DFT results

| compound | symmetry | system | theory | remark | result |
|---|---|---|---|---|---|
| SrMgSn | Pnma | (010) face, 4.9 Å thick | r2SCAN | - | mean distance to the nearest neighbour 3.012 Å; distance between the film's outermost nuclei 2.478 Å; shortest distance between two atoms 2.894 Å |
| Cu11Al | P-62m | - | EAM (force field) | - | lowest optical phonon at the zone centre (negative if imaginary) 82.01 cm⁻¹ |
| Sc2In3Ga3N8 | P3m1 | neutral Sc on the In site (site 3 of 3), 48-atom supercell | r2SCAN | - | calculated widest gap near the Fermi level 1.137 eV; calculated gap between filled and empty levels 1.137 eV |
| BeCdO2 | I-42d | (110) surface, 9.8 Å film | HSE03 | - | ionization potential 6.57 eV |
| elemental gallium | - | (010) film, thickness ≈ 12 Å | PBEsol+D4 | doubtful | density of states within about 0.2 eV of the Fermi level 0.420 states/eV per atom |
| Ca2Pd4Ge3Si | P-4m2 | neutral interstitial Si, 30-atom supercell | r2SCAN | - | density of states within about 0.4 eV of the Fermi level 0.421 states/eV per atom |
| AgAuCu12Ga2 | Imm2 | - | r2SCAN | doubtful: it includes the strain energy of another functional's geometry | energy of formation -0.04 eV per atom |
| Ba3W2O9 | R-3m | Sr at the Ba position (site 1 of 2), substituted fraction x = 1/12 | r2SCAN | - | substitution energy -0.06 eV |
| GaGeSb | P-3m1 | As at the Ge position, substituted fraction x = 1/8 | HSE06 | - | substitution energy 0.48 eV |
| Ag2CdGeSe3Te | Amm2 | - | PBEsol | - | volume 27.1 Å³ per atom |
| Mg4PtPdGe2 | P-6m2 | (11-20) surface, 4.4 Å film | r2SCAN+SOC | doubtful: it includes the strain energy of another functional's geometry | surface energy 1.00 J/m² |
| TiCu4ZnAl2 | P4/mmm | Li substituting for Zn, 1 in 4 | r2SCAN | - | lattice constant a 4.209 Å; lattice constant c 5.918 Å; mean distance from the doped site to its 12 nearest neighbours 2.700 Å; change in volume per atom -0.343 % |
| Th2S3-type Ti2O3 | Pnma | Hf substituting for Ti (site 2 of 2), 4.17% Hf | HSE06 | - | lattice constant a 7.801 Å; lattice constant b 2.834 Å; lattice constant c 8.124 Å; mean distance from the doped site to its 7 nearest neighbours 2.126 Å; change in volume per atom 1.049 % |
| PdPtCu2 | P4/mmm | - | HSE06 | - | calculated band gap 0.00 eV |
| Cd7S6Se | R3m | Te at the S position (site 2 of 6), substituted fraction x = 1/18 | r2SCAN+D3(BJ)+SOC | doubtful: it includes the strain energy of another functional's geometry | substitution energy 0.88 eV |
| TiP2S6 | R3 | sheet, 2 layers | r2SCAN+D3(BJ) | - | mean electron mass 2.22 electron masses |